When the chlorine-zirconium pair (Cl$_{\mathrm{O}}$–Zr$_{\mathrm{Al}}$) in corundum (alumina) (charge +1, spin 1/2, about C1 symmetry, nucleus: Cl with 3 Al at 2.13 to 2.27 Å and 1 Zr at 2.39 Å, part of the defect, 2.39 Å from the atom with the most spin) is calculated with DD-PBE0 on HSE06 geometries (remark: the isotropic part lacks core polarization), the isotropic part of the ³⁵Cl hyperfine interaction is -1.85 MHz and the A$_{aniso}$(³⁵Cl) (A∥ = A$_{iso}$ + 2A_aniso) is 1.21 MHz.
We ran HSE06 on Be on Ga's site next to Cl on O's site in β-Ga2O3 (space group C2/m) (charge +1, spin 1/2, on the Ga site with 4 O at a mean 1.84 Å and the O site with 3 Ga at a mean 1.91 Å, about C1 symmetry, nucleus: Cl with 1 Be at 2.15 Å and 2 Ga at 2.36 to 2.40 Å, part of the defect, 2.89 Å from the atom with the most spin) (remark: the isotropic part lacks core polarization; in a test radical the isotropic part was over 25% off the all-electron value) and found that its isotropic part of the ³⁵Cl hyperfine interaction is 3.36 MHz and its A$_{aniso}$(³⁵Cl) (A∥ = A$_{iso}$ + 2A_aniso) is 4.83 MHz.
When the chlorine-vacancy pair (Cl$_{\mathrm{O}}$–Vac$_{\mathrm{O}}$) in monoclinic zirconia (space group P2$_1$/c, No. 14) (charge 0, spin 1/2, on the O site with 3 Zr at a mean 2.09 Å and the O site with 3 Zr at a mean 2.09 Å, about C1 symmetry, nucleus: Cl with 4 Zr at 2.42 to 3.11 Å and 2 O at 2.69 to 2.71 Å, part of the defect, 2.42 Å from the atom with the most spin) is calculated with PBEsol on HSE06 geometries (remark: the isotropic part lacks core polarization; in a test radical the isotropic part was over 25% off the all-electron value), the isotropic part of the ³⁵Cl hyperfine interaction is 0.01 MHz and the A$_{aniso}$(³⁵Cl) (A∥ = A$_{iso}$ + 2A_aniso) is 1.60 MHz.
We ran DD-PBE0 on HSE06 geometries on the aluminum-chlorine pair (Al$_{\mathrm{Si}}$–Cl$_{\mathrm{C}}$) in 4H-silicon carbide (4H polytype, charge +1, spin 1/2, on the hexagonal site of C and the hexagonal site of Si, about Cs symmetry, nucleus: Cl with 3 Si at 2.24 to 2.48 Å and 1 Al at 2.30 Å, part of the defect, 2.48 Å from the atom with the most spin) (remark: the isotropic part lacks core polarization) and found that its isotropic part of the ³⁵Cl hyperfine interaction is 71.6 MHz and its A$_{aniso}$(³⁵Cl) (A∥ = A$_{iso}$ + 2A_aniso) is 1.92 MHz.